Simulation summary

CdSe2O5 [C2/c, no. 15]; r2SCAN; depth of the self-trapped hole's level 1.43 eV; hole self-trapping energy 0.50 eV
Th(SeO3)(SeO4) [P21/c, no. 14]; r2SCAN; depth of the self-trapped hole's level 2.30 eV; hole self-trapping energy 0.72 eV
cristobalite silicon dioxide [P41212, no. 92]; r2SCAN; depth of the self-trapped hole's level 1.87 eV; hole self-trapping energy 0.598 eV
CaAl2As2O7 [R32]; r2SCAN; depth of the self-trapped hole's level 2.27 eV; hole self-trapping energy 0.985 eV
Ba4Ta2O9 [P63/m, no. 176]; r2SCAN; depth of the self-trapped hole's level 2.38 eV; hole self-trapping energy 0.87 eV
tetraphosphorus hexasulfide (P4S6) [P21/m, no. 11]; r2SCAN+rVV10; depth of the self-trapped hole's level 0.60 eV; hole self-trapping energy 0.063 eV
KAsClF3 [Pbca, no. 61]; r2SCAN; depth of the self-trapped hole's level 3.06 eV; hole self-trapping energy 1.19 eV; hole hopping barrier 0.505 eV
potassium gallium sulfate (KGa(SO4)2) [C2/m, no. 12]; r2SCAN; depth of the self-trapped hole's level 2.54 eV; hole self-trapping energy 0.948 eV
olivine-type dicalcium germanate; r2SCAN; depth of the self-trapped hole's level 2.05 eV; hole self-trapping energy 0.782 eV
Tl6TeO6 [R-3]; r2SCAN; depth of the self-trapped hole's level 0.96 eV; hole self-trapping energy 0.31 eV
CsBaI3 [Pnma, no. 62]; r2SCAN+rVV10; depth of the self-trapped hole's level 1.63 eV; hole self-trapping energy 0.513 eV
Li3ScO3 [R-3, no. 148]; r2SCAN; depth of the self-trapped hole's level 1.67 eV; hole self-trapping energy 0.496 eV
Nb2P4O15 [P21]; r2SCAN; depth of the self-trapped hole's level 2.75 eV; hole self-trapping energy 1.081 eV
moganite-type AlPO4 [P2/c]; r2SCAN; depth of the self-trapped hole's level 2.16 eV; hole self-trapping energy 0.79 eV
zinc molybdenum oxide (ZnMoO4) [P2/c, no. 13]; r2SCAN; depth of the self-trapped hole's level 1.48 eV; hole self-trapping energy 0.423 eV
Na3InCl6 [P-31c, no. 163]; r2SCAN+rVV10; depth of the self-trapped hole's level 3.10 eV; hole self-trapping energy 1.168 eV
KTl(CN)4 [I41/a]; r2SCAN; depth of the self-trapped hole's level 5.44 eV; hole self-trapping energy 2.15 eV
BaAl2Sb2O7 [R32, no. 155]; r2SCAN; depth of the self-trapped hole's level 2.07 eV; hole self-trapping energy 0.65 eV
BeO [F-43m]; r2SCAN; depth of the self-trapped hole's level 2.42 eV; hole self-trapping energy 0.51 eV
CaGeO3 wollastonite [P-1]; r2SCAN; depth of the self-trapped hole's level 2.05 eV; hole self-trapping energy 0.738 eV
AgInSiS4 [I-4, no. 82]; r2SCAN; depth of the self-trapped hole's level 0.31 eV; hole self-trapping energy 0.06 eV
trigonal yttrium oxide fluoride; r2SCAN; depth of the self-trapped hole's level 2.63 eV; hole self-trapping energy 0.965 eV
beta-trilithium phosphate; r2SCAN; depth of the self-trapped hole's level 2.61 eV; hole self-trapping energy 0.951 eV
Sr2GeS4 [Ama2]; r2SCAN; depth of the self-trapped hole's level 1.20 eV; hole self-trapping energy 0.32 eV
RbCuO [I4/mmm, no. 139]; r2SCAN+rVV10; depth of the self-trapped hole's level 0.56 eV; hole self-trapping energy 0.229 eV
CaTe3O8 [C2/c]; r2SCAN; depth of the self-trapped hole's level 1.27 eV; hole self-trapping energy 0.412 eV
Bi3Ga5O12 [Ia-3d, no. 230]; r2SCAN; depth of the self-trapped hole's level 1.13 eV; hole self-trapping energy 0.39 eV
ordered Cs2K0.5Li0.5GaF6 [R-3m, no. 166]; r2SCAN+rVV10; depth of the self-trapped hole's level 4.26 eV; hole self-trapping energy 1.70 eV
Ga(NO2)(NO3)4 [C2, no. 5]; r2SCAN+rVV10; depth of the self-trapped hole's level 2.30 eV; hole self-trapping energy 1.08 eV
CsYW2O8 [C2/c, no. 15]; r2SCAN; depth of the self-trapped hole's level 1.62 eV; hole self-trapping energy 0.544 eV
Li3Mg2SbO6 [C2/m, no. 12]; r2SCAN+rVV10; depth of the self-trapped hole's level 2.36 eV; hole self-trapping energy 0.84 eV
lithium scandium oxide (LiScO2) [I41/amd, no. 141]; r2SCAN; depth of the self-trapped hole's level 1.51 eV; hole self-trapping energy 0.428 eV